Crystal, Case, Functional, Remark, Vacuum work function [eV]
HfSnS2Se2, "sheet, +1.5% uniaxial strain in its plane, at right angles to a shortest lattice vector", DFT (PBE), doubtful, 5.85
germanium, isolated sheet, revPBE+D3(BJ), -, 4.85
nickel monoxide, "isolated sheet, uniaxial strain of +2.4% in the sheet plane, transverse to the shortest primitive vector, no Poisson relaxation", DFT (PBEsol), -, 5.04
HfNbSe4, "sheet, on the lattice of HfVSe4", DFT (PBE), -, 4.96
WTe2, "sheet, +0.75% biaxial strain in its plane", r2SCAN meta-GGA, doubtful, 4.72
GeGa₂Te₄, isolated sheet, DFT (PBE), doubtful, 4.91
HfSnSSe3, sheet, DFT (PBE), -, 5.90
HfTe2, sheet, DFT-LDA, -, 4.94
Hf2VSe6, sheet, BLYP, -, 5.29
Zr₂VWSe₈, "isolated sheet, both in-plane lattice constants changed by +2.4%", DFT (PBEsol), not the ground state, 5.19
tantalum(IV) selenide, isolated sheet, DFT-LDA, -, 5.64
MoReSe₄, isolated sheet, DFT (PBE), -, 4.30
Nb₂S₃Se, isolated sheet, r2SCAN+rVV10, -, 6.06
TaWS2Se2, sheet, rSCAN, -, 5.78
MoPtSe2Te2, sheet, DFT (PBEsol), doubtful, 4.47
Cu₂WBr₆, isolated sheet, DFT (PBE), -, 4.84
TaWSe₄, isolated sheet, r2SCAN meta-GGA, -, 5.45
WReSe₄, isolated sheet, DFT (PBEsol), -, 4.71
Zr2SSe2Te, "sheet, -1% biaxial strain in its plane", r2SCAN meta-GGA, doubtful, 5.14
RuNbS₄, isolated sheet, rSCAN, -, 5.29
TiTaS₂Te₂, "isolated sheet, both in-plane lattice constants changed by -1%", DFT (PBEsol), -, 4.65
TaInPBr, sheet, rSCAN, doubtful, 3.95
VCrCl₆, isolated sheet, r2SCAN meta-GGA, -, 6.23
WNBr, isolated sheet, DFT-LDA, doubtful, 5.43